Computed values

LaYB12 [Fm-3m] by r2SCAN → free-carrier plasma energy without interband screening 5.78 eV, position of the lowest plasmon resonance 1.81 eV, transparency bandwidth above the plasmon resonance 0.21 eV, α_s (opaque sample) 44 %, T_vis of a 10 nm film 73 %, ⟨ε_2^inter⟩ (800–2500 nm) 0.54